First-principles data

At the PBEsol level, wurtzite CdS (P63mc) (remark: doubtful) shows an average ε∞ of 6.293 and a n∞ (orientational average) of 2.509. When it is measured, the electronic permittivity is 5.27 (298 K) and the refractive index is 2.44 (single crystal, at 633 nm, light polarisation listed as parallel, [100] acoustic wave). According to PBEsol, TaMoN2(10-10) surface (P-3m1) (5.0 Å thin film) (remark: doubtful) has an electronic density of states near the Fermi level (within about 0.2 eV) of 0.340 states/eV per atom. At the MACE-MPA-0 (machine-learned potential) level, a neutral native As interstitial in Ga4AlAs5 (Cm) (30-atom cell, chemical potentials of the pure elements) shows a formation energy of 2.79 eV. At the optB88-vdW level, VMoN2 (P-6m2) shows an electronic density of states near the Fermi level (within about 0.2 eV) of 0.532 states/eV per atom. At the r2SCAN+D3(BJ) level, a nanosheet of Bi2Sb2Se3Te3 (Cm) (2-layer-thick film) (remark: doubtful) shows an E_vac − E_CBM of 5.17 eV. According to PET-OMat-S (machine-learned potential), MnNi2Ge2 (Cmcm) has a formation energy of -0.15 eV per atom. At the r2SCAN+D3(BJ) level, a Cd substitutional on In (site 1 of 2) in gamma-InSe (R3m) (1 out of 14) shows a unit-cell parameter a of 4.048 Å, a c of 24.85 Å, an avg. dopant–NN distance (4 neighbors) of 2.686 Å and a lattice volume change on a per-atom basis of -0.960 %. According to PBE+D3, LaBiOSe2(100) surface (P4/nmm) (4.1 Å thin film) (remark: doubtful: it includes the strain energy of another functional's geometry) has an E_surf of 0.50 J/m^2. According to LDA, rutile VO2(100) surface (9.2 Å thin film) has an electron work function of 6.22 eV. Experimentally, VO2 (P21/c) has a work function of 4.81 eV. According to r2SCAN, a neutral Ta vacancy defect in γ′-TaCo3 (supercell of 32 atoms) has an electronic density of states near the Fermi level (within about 0.4 eV) of 0.617 states/eV per atom, a spin polarisation near the Fermi level of -83.34 %, a net magnetic moment of the simulation cell (spin only) of 19.53 μB and a maximum spin magnetic moment on a single atom of 1.357 μB. At the PBE level, wurtzite CdTe(10-10) surface (8.1 Å thin film) shows an E_vac − E_CBM of 3.97 eV. When CdTe (zinc blende, F-43m) is measured, the electron affinity is 4.28 eV (300 K). According to PET-MAD-S 1.6 (machine-learned potential), CdHgS2(100) surface (Pmn21) (6.2 Å thin film) has an E_surf of 0.34 J/m^2.